DFT results

Q: What does ωB97M-V/SMD//B3LYP-D4 give for the aqueous cleavage of the Si-H bond of Si(OH)-H on an edge of a ten-atom cage cut from silicon and capped with H, as on a (100) face (a cluster model of silicon) by OH⁻ (3 further explicit waters, etchant at 1 mol/L, associative path) (remark: this method missed its lab check)?
A: The activation free energy at 25 °C (largest rise from the reactants or any earlier minimum) is 65.1 kJ mol⁻¹, the log10(k$_{Eyring}$/s⁻¹) per bond at 25 °C with 1 mol/L etchant is 1.4 and the decimal logarithm of the second-order Eyring rate coefficient per bond in dm³ mol⁻¹ s⁻¹ at 25 °C and infinite dilution is 4.9.

Task: estimate the r2SCAN result for Hf$_{0.5}$Zr$_{0.5}$O$_2$:Gd (Pca2₁, 6.25% cation-site substitution, 1.56% of O sites vacant for charge balance) ((111) thin film, +2% epitaxial strain, one Hf$_{15}$Zr$_{15}$Gd$_2$O$_{63}$ SQS supercell, lowest unconstrained path found for ferroelectric switching of 32 f.u.) (remark: not checked against measurements).
Answer: ferroelectric switching barrier 16.8 meV per formula unit

Q: What does PBE0-D3(BJ) give for the gas-phase reaction Ga(dmamp)3 → Ga(dmamp)2 + dmamp (dmamp: 1-dimethylamino-2-methyl-2-propoxo)?
A: The reactant Ga-O distance to the leaving group is 1.821 Å, the reactant Ga-N distance to the leaving group is 4.373 Å, the cumulative Wiberg-Mayer bond order of the leaving ligand to the remaining fragment is 0.71, the inverse compliance constant of the breaking bond is 276 N/m, the q$_{Bader}$(leaving ligand) in the reactant is -0.70 e and the electronic dissociation energy to unrelaxed fragments is 413 kJ mol⁻¹.

Q: What does HSE06 on r²SCAN geometries give for an O atom (bonded to 1 Ga and 2 Zn; 2.96 Å from the defect) at an O vacancy (charge +2; the missing O was bonded to 1 In and 3 Zn; nearest metals Zn at 2.4 Å, Zn at 2.4 Å, Zn at 2.4 Å, In at 2.6 Å and Zn at 3.1 Å) in amorphous In-Ga-Zn oxide (In:Ga:Zn = 1:1:4) (remark: such values missed their lab check; a learned potential made the glass; includes a lasting rearrangement of the glass)?
A: The C_Q(¹⁷O) is 3.58 MHz.

Task: estimate the HSE06 on r²SCAN geometries result for a Ga atom (bonded to 5 O; to 4 O without the defect; 3.51 Å from the defect) at interstitial H (charge -1; as a hydroxyl; nearest metals In at 2.5 Å, In at 2.6 Å, In at 2.6 Å, In at 2.7 Å and Zn at 3.4 Å) in amorphous phase of In-Ga-Zn-O with 5:1:3 cation stoichiometry (remark: such values missed their lab check; a learned potential made the glass; it may ionize in a larger cell; metals trap two of the electrons, and in HSE06 such forms are almost never as stable as charge +1; includes a lasting rearrangement of the glass).
Answer: ⁷¹Ga quadrupole coupling constant (C_Q) -8.2 MHz

Q: What does rev-vdW-DF2//r²SCAN+rVV10 give for the etch step *RuBr + *Br → RuBr2(g) (the Ru is an adatom, and takes Br from the terrace) on Ru(0001) with 1.0 Br/nm² on the terrace (surface area of 1.01 nm² per cell) (remark: not checked against measurements; a higher saddle may lie on the way)?
A: The activation energy of the reverse reaction, measured from the adsorbed products is 0.22 eV.

Task: estimate the ωB97M-V//ωB97X-D3(BJ) result for the dipolar dissociation (DD) channel e⁻ + SbOBr → O⁻ + [SbBr]⁺ + e⁻ (gas phase) (remark: not checked against measurements).
Answer: thermochemical threshold at 0 K 11.03 eV

Q: What does HSE06 give for a regular Si-Si bond with added 2 F near the interface of nitrided SiO2 on Si(001) (at a depth of 1.2 Å in the Si from interface 1) (remark: one site in one model; not checked against measurements)?
A: The binding energy (positive if bound) relative to 2 separate atoms of interstitial F 8.7 Å into the Si (Fermi level at the VBM of Si) is 2.92 eV, the binding energy (positive if bound) relative to 2 separate atoms of interstitial F 8.7 Å into the Si (Fermi level at mid-gap of Si) is 4.05 eV and the binding energy (positive if bound) relative to 2 separate atoms of interstitial F 8.7 Å into the Si (Fermi level at the CBM of Si) is 3.98 eV.

Task: estimate the ωB97M-V//r²SCAN+rVV10 result for bare m-HfO$_2$($\bar{1}$11) with adsorbed GeH$_4$ (molecular adsorbate, areal density 0.76 nm⁻²) (remark: not checked against measurements).
Answer: adsorbate binding energy E$_b$ (more negative = stronger binding) -0.50 eV

Q: What does r2SCAN give for m-phase ZrO$_2$ (P21/c) with a titanium content of 18.8% of all cations (zero pressure, one Zr$_{26}$Ti$_6$O$_{64}$ SQS) (remark: not checked against measurements)?
A: The calculated E$_g$ (counting any defect levels) is 3.4 eV.

Task: estimate the PBEsol on HSE06 geometries result for the N-Al pair (N$_\text{i}$–Al$_\text{Ga}$) in wurtzite GaN [P6$_3$mc, hexagonal] (charge 0, spin 1/2, about C1 symmetry, nucleus: Ga with 4 N at 1.89 to 1.94 Å, 2.78 Å from the atom with the most spin) (remark: the isotropic part lacks core polarization).
Answer: isotropic hyperfine parameter a(⁶⁹Ga) 80.5 MHz and ⁶⁹Ga anisotropic hyperfine parameter b (A∥ = a + 2b) 12.3 MHz

Q: What does CCSD(T)//ωB97X-D3(BJ) give for the gas-phase DEA reaction e⁻ + ZrI → Zr⁻ + I (remark: not checked against measurements; includes a large, rough spin-orbit shift; a ground state's spin is unsure; an atom's spin-orbit lowering may be too small)?
A: The thermochemical threshold at 0 K is 2.71 eV.

Task: estimate the r2SCAN result for NbAl$_3$ [I4/mmm, tetragonal] (TiAl3 prototype, Pearson symbol tI8).
Answer: Bader charge of Nb (on the site beside 12 Al) -0.60 e and Bader charge of Al (on the site beside 4 Nb and 8 Al) 0.32 e

Task: estimate the PBEsol result for Rh4 cluster on Cu(111) (best structure from the search, no reaction with the substrate) (remark: the same calculation in r2SCAN+rVV10 missed its lab check).
Answer: island binding energy per atom with respect to well-separated adatoms (> 0 if bound) 1.02 eV, ΔE for detaching one adatom to infinite separation on the surface 1.59 eV, energy per atom relative to the bulk metal 1.48 eV, E$_b$ = (E$_{slab}$ + n E$_{atom}$ − E$_{cluster}$/slab)/n 5.20 eV and energy cost of dividing into two surface-bound clusters with 2 and 2 atoms 2.00 eV

Q: What does transition-state theory on optB88-vdW//r²SCAN+rVV10 give for the reaction N-[C3H7Cl2Si]* + MoCl5 → N-MoCl4* + [C3H7Cl2Si]Cl at a full inhibitor layer of trichloro(propyl)silane (bound by Si(nPr)Cl3 + H* → SiC3H7Cl2* + HCl; 2.6 per nm²), less one molecule per cell, on amorphous Si$_3$N$_4$ with surface densities of 4.3 NH$_2$ and 4.3 NH per nm² (in-plane cell area 1.16 nm², pressure of the gas 10 Pa) (remark: not checked against measurements; from a constrained structure, not a true saddle; its edge-sharing tetrahedra may be unusually reactive; one patch of a glass that a learned potential made; the slab has a lower form; with estimated vibrations)?
A: The log k (base 10, k in s⁻¹) for the surface reaction from the adsorbed state at 400 °C is -5.7.

Q: What does r2SCAN give for an O atom (bonded to 2 In and 2 Zn; 3.94 Å from the defect) at an O vacancy (charge 0; the missing O was bonded to 1 In and 2 Zn; nearest metals Zn at 1.6 Å, Zn at 1.7 Å, In at 1.9 Å, Zn at 3.0 Å and Zn at 3.0 Å) in amorphous phase of In-Ga-Zn-O with 1:3:6 cation stoichiometry (remark: such values missed their lab check; a learned potential made the glass)?
A: The C_Q(¹⁷O) is 2.23 MHz and the electric-field-gradient (EFG) asymmetry η is 0.88.